DFT results

| formula | space group | system | functional | remark | result |
|---|---|---|---|---|---|
| θ-Al2O3 | - | Si-N pair (Si_{Al}–N_{O}), charge +1, at a 3-fold site of O, C1 symmetry, atom: the defect's N, with 1 Si and 2 Al as neighbours | PBEsol at r2SCAN's lattice | - | Einstein wavenumber ν̃_E in the stiffest direction with the remaining atoms held fixed 801 cm⁻¹ |
| Zn replacing Al at the Σ5 (310) symmetric tilt boundary about [001] in the θ phase CuAl2 | - | substituting for Al 1.5 Å from the boundary plane, one solute atom per 0.91 nm² | DFT (r2SCAN) | not checked against measurements | segregation energy relative to a substitutional site in bulk CuAl2 (negative = favorable segregation) -0.07 eV |
| elementary step Co(CO)3(NO)* → Co(CO)3* + NO* over the Co/Si termination of CoSi(100) after deposition of 20.5 Co atoms per nm² | - | 1.17 nm² cell | rev-vdW-DF2 | - | length of the breaking Co-N bond in the transition state 2.13 Å; transition-state imaginary-mode wavenumber with immobile slab atoms, sign dropped 233 cm⁻¹; q_Bader(ads) at the TS -1.58 e; E_ZPE(TS) − E_ZPE(IS) -0.03 eV |
| TS2 of acidic (H3O⁺) aqueous hydrolysis of the Si–N bond, Si(NH2)3–NH2 Si3N4 model cluster | - | 1 further explicit water, etchant at 1 mol/L, associative path; at this point: 2 H transfers | B3LYP-D4/C-PCM | - | Si(central)–N(leaving) bond length 1.998 Å; abs(ν_imag) 1223 cm⁻¹ |
| polar orthorhombic ZrO2 (space group Pca2_1) with 6.25% of the cations replaced by Al and 6.25% by Ta | - | (001) film at 0% biaxial strain, one quasi-random Zr28Al2Ta2O64 cell, uniform polarization reversal through the tetragonal structure | DFT (LDA) | not checked against measurements | barrier height for polarization switching 30.6 meV per formula unit; reaction energy of polarization switching, E_final − E_initial, without dopant rearrangement 2.9 meV per formula unit; Ps = ΔP/2 along the c axis 51.4 μC/cm² |
| monoclinic HfO2 | P21/c | F on O's site next to In on Hf's site, charge +1, spin 1/2, on the O site with 3 Hf at a mean 2.08 Å, about C1 symmetry, nucleus: Hf with 7 O at 2.04 to 2.26 Å, 2.26 Å from the atom with the most spin | r2SCAN on HSE06 geometries | - | integrated spin magnetization in the atom's Voronoi volume -0.011 electrons |
| cubic Y2O3 | Ia-3, no. 206 | O-Al pair (O_{i}–Al_{Y}), charge 0, on the Y site with 6 O at 2.25 to 2.33 Å, atom: Y with 7 O at 2.23 to 2.46 Å, 2.5 Å from the defect | PBEsol ΔSCF on r2SCAN geometries | such values missed their lab check, which had only other elements | Y 3d XPS chemical shift vs. the equivalent site in the defect-free crystal -0.08 eV; Y 3d BE shift referenced to the mean over Y sites in the pristine host -0.11 eV |
| polar Pca2₁ HfO2 containing Sr on 6.25% of cation sites together with compensating O-site vacancies on 3.12% of O sites | - | (001) film at 0% biaxial strain, one quasi-random Hf30Sr2O62 cell, uniform polarization reversal with oxygen crossing the cation planes, through Pbcm | HSE06 on r2SCAN+rVV10 geometries | - | calculated bandgap energy (at the transition state) 5.00 eV |
| a-SiO2 (4.1 OH/nm²) | - | band of the C-C stretch of CH bonded to two C and Hf (the lower in wavenumber of 2 such; one mode per cell) at the reacting site before the step O-H* + O-Hf(C5H5)(NMe2)2* → (O)2Hf(C5H5)(NMe2)* + HNMe2 (earlier: HfCp(NMe2)3 binds at O-H and loses NMe2 as HNMe2), 1.5 nm² cell | r2SCAN+rVV10 | such values missed their lab check in r2SCAN+rVV10; one small patch, and a learned potential made the glass | harm. freq. 1147 cm⁻¹; harmonic wavenumber after deuteration (H → D) 1088 cm⁻¹ |
| wz-AlN containing Mg and Zr at overall cation-site fractions of 25% and 25%, with both dopants limited to every other (0001) cation layer | - | stress-free, Al24Mg12Zr12N48 cell | DFT (r2SCAN) | not checked against measurements | lattice constant a 3.305 Å; unit-cell edge c 5.178 Å |
| germanium (100)-(2×1) surface passivated with one SH and one H per dimer, SH groups in a line on one side of the dimer row | - | reaction S-H* + Si2Cl6 → S-Si(SiCl3)Cl2* + HCl (first ligand exchange; SiCl3 = trichlorosilyl), 1.28 nm² cell | transition-state theory on rev-vdW-DF2//r2SCAN+rVV10 | r2SCAN+rVV10 missed its lab check on barriers | log10(rate/s⁻¹) per free site from the gas at 1 Torr, 100 °C -7.2; log10(rate/s⁻¹) per free site from the gas at 1 Torr, 200 °C -5.8; log10(rate/s⁻¹) per free site from the gas at 1 Torr, 300 °C -4.8; log10(rate/s⁻¹) per free site from the gas at 1 Torr, 400 °C -4.1; log10[k(100 °C)/s⁻¹], starting from the adsorbed state 0.7; log10[k(200 °C)/s⁻¹], starting from the adsorbed state 3.0 |
| an intermediate of the gas-phase reaction Hf(MeCp)2(CH3)2 + HOSiH2OSiH2OH → Hf(OSiH2OSiH2OH)(MeCp)2(CH3) + CH4 | - | singlet, whose only reacting bonds are the old H-O and the new H-C; path: direct proton transfer from the second OH; second reactant: a molecular model of a pair of neighbouring silanols; surface modeled: silica | ωB97X-D3(BJ) | - | Hf-O bond distance (bond that forms during the reaction) 4.46 Å; Hf–O Mayer BO (bond made in the reaction) 0.00; H-C bond distance (bond that forms during the reaction) 1.10 Å; H–C Mayer BO (bond made in the reaction) 0.98; H-O bond distance (bond that forms during the reaction) 2.02 Å; H–O Mayer BO (bond made in the reaction) 0.04 |